We ran PET-OMat-S (machine-learned potential) on an ε-Ag3Sn(100) slab (12.2 Å thick film) and found that its γ_surf is 0.5 J/m^2. When a rhombohedral ordered SnSe0.5Te0.5(11-20) slab (R-3m, no. 166) (4.3 Å thick film) is calculated with PET-OMAD-S (machine-learned potential), the γ_surf is 0.2 J/m^2. When a zinc selenide(110) slab (10.0 Å thick film) is calculated with DFT-r2SCAN, the γ_surf is 0.4 J/m^2. When it is measured, the surface energy is 0.6 J/m² ((110) face, fracture energy, fracture experiments). We ran DFT-PBEsol on the (0001) surface of Ru3Ga (P63/mmc) (4.3 Å film) and found that its γ_surf is 1.9 J/m^2. We ran DFT-PBE on an orthorhombic indium(001) slab (Cmce, no. 64) (10.1 Å thick film) (remark: doubtful: it includes the strain energy of another functional's geometry) and found that its γ_surf is 0.2 J/m^2. Experimentally, In (phase not stated) has a mean surface energy of 0.674 J/m² (high temperature, printed temperature unit doubtful). We ran PET-OMAD-S (machine-learned potential) on an orthorhombic copper diselenide(010) slab (6.1 Å thick film) and found that its γ_surf is 0.2 J/m^2. When a rutile tin dioxide(100) slab (P4_2/mnm, no. 136) (7.1 Å thick film) is calculated with SevenNet-0 (machine-learned potential), the γ_surf is 1.0 J/m^2. We ran r²SCAN+rVV10+SOC on the (11-20) surface of SrPbCl4 (R-3m) (7.5 Å film) (remark: doubtful: it includes the strain energy of another functional's geometry) and found that its γ_surf is 0.4 J/m^2. We ran PET-OMAD-S (machine-learned potential) on a trigonal CdZn2Se3(11-20) slab (P3m1, no. 156) (8.1 Å thick film) and found that its γ_surf is 0.3 J/m^2. We ran PET-OMAD-S (machine-learned potential) on an aluminum nitride(10-10) slab (10.8 Å thick film) and found that its γ_surf is 2.2 J/m^2. We ran PBE+D3 on the (100) surface of SnSiO4 (P-421m) (11.3 Å film) (remark: doubtful: it includes the strain energy of another functional's geometry) and found that its γ_surf is 1.1 J/m^2. We ran DFT-r2SCAN on the (100) surface of YMn2GeC (Cmcm) (7.4 Å film) (remark: doubtful: it includes the strain energy of another functional's geometry) and found that its γ_surf is 1.9 J/m^2. When a monoclinic Ge3SSeTe(010) slab (Cm, no. 8) (7.9 Å thick film) is calculated with PET-OMAD-S (machine-learned potential), the γ_surf is 0.3 J/m^2. When a monoclinic GaAlNP(010) slab (Cm, no. 8) (8.7 Å thick film) is calculated with PET-OMAD-S (machine-learned potential), the γ_surf is 0.8 J/m^2. When an orthorhombic PtPdGeSi(010) slab (Pmc2_1, no. 26) (12.2 Å thick film) is calculated with DFT-r2SCAN, the γ_surf is 1.6 J/m^2. We ran PET-OMat-S+D3(BJ) (machine-learned potential) on a rhombohedral ordered ZnS0.5Se0.5(11-20) slab (R3m, no. 160) (5.9 Å thick film) and found that its γ_surf is 0.6 J/m^2.